Computed values

r2SCAN predicts that orthorhombic ThTaC2 (space group #62) has a magnetic moment of 0.00 μB per atom.

r2SCAN+U predicts that monoclinic CaMn8O16 (space group #7) (remark: the magnetic order is undecided) has a magnetic moment of 0.00 μB per atom.

r2SCAN+rVV10 predicts that tetragonal ordered ZrGe0.5Si0.5Te (space group #115) has a magnetic moment of 0.00 μB per atom.

r2SCAN+rVV10 gives tetragonal CaOs2P2 (space group #139) a magnetic moment of 0.00 μB per atom.

r2SCANh predicts that monoclinic Ba8Nb15AsO48 (space group #8) has a magnetic moment of 0.00 μB per atom.

r2SCAN+rVV10 predicts that monoclinic ZnBeGe2N4 (space group #7) has a magnetic moment of 0.00 μB per atom.

r2SCAN gives monoclinic Ca3Si8P14 (space group #14) a magnetic moment of 0.00 μB per atom.

r2SCAN predicts that tetragonal Ta2N (space group #136) has a magnetic moment of 0.00 μB per atom.

r2SCAN predicts that orthorhombic EuAg4Ga (space group #65) (remark: the magnetic order is undecided) has a magnetic moment of 0.00 μB per atom.

r2SCAN predicts that orthorhombic ordered Mg0.5Cd0.25Zn0.25S (space group #31) has a magnetic moment of 0.00 μB per atom.

r2SCAN0 predicts that orthorhombic Ca24CuMg7O32 (space group #69) (remark: the magnetic order is undecided) has a magnetic moment of 0.02 μB per atom.

r2SCAN+rVV10 predicts that orthorhombic Sc2TiPt3 (space group #71) has a magnetic moment of 0.00 μB per atom.

r2SCAN gives tetragonal ScInSn (space group #141) a magnetic moment of 0.00 μB per atom.

r2SCAN+rVV10 gives Ga4GeC4 (space group P63mc) a magnetic moment of 0.00 μB per atom.

r2SCAN gives trigonal ordered Mg0.2Cd0.8Se (space group #156) a magnetic moment of 0.00 μB per atom.

r2SCAN predicts that tetragonal Ba8AgTa7O16N8 (space group #99) (remark: the magnetic order is undecided) has a magnetic moment of 0.00 μB per atom.

r2SCAN+rVV10 gives rhombohedral CuSiAsTe (space group #160) a magnetic moment of 0.00 μB per atom.

r2SCAN predicts that orthorhombic Zr10Al3Sb3 (space group #42) has a magnetic moment of 0.00 μB per atom.

r2SCAN predicts that tetragonal RhPt3 (space group #139) has a magnetic moment of 0.51 μB per atom.

r2SCAN gives CaMg4Zn (space group P63/mmc) a magnetic moment of 0.00 μB per atom.

r2SCAN+rVV10 predicts that Ce2MgNi2 (space group P4/mbm) (remark: the magnetic order is undecided) has a magnetic moment of 0.21 μB per atom.

r2SCAN+rVV10 predicts that NiAs-type ZrTe (space group P63/mmc) has a magnetic moment of 0.00 μB per atom.

r2SCAN+rVV10 gives rhombohedral Y4CS3 (space group #166) a magnetic moment of 0.00 μB per atom.

r2SCAN gives γ-Bi2Sn2O7 a magnetic moment of 0.00 μB per atom.

r2SCAN predicts that GaAl3N4 (space group Cm) has a magnetic moment of 0.00 μB per atom.

r2SCAN gives Ti16Sn3RuO40 (space group P1) a magnetic moment of 0.00 μB per atom.

r2SCAN predicts that monoclinic GeSiTe3 (space group #14) has a magnetic moment of 0.00 μB per atom.

r2SCAN gives hexagonal MnAl6Si2 (space group #189) a magnetic moment of 0.00 μB per atom.

HSE06 predicts that orthorhombic Ra4In6O13 (space group #45) has a magnetic moment of 0.00 μB per atom.

r2SCAN+rVV10 predicts that TaIrSi (space group Pnma) has a magnetic moment of 0.00 μB per atom.

vdW-DF-cx gives TiNF (space group Pmmn) a magnetic moment of 0.00 μB per atom.

r2SCAN predicts that spinel Co2TiO4 (space group #227) has a magnetic moment of 0.86 μB per atom.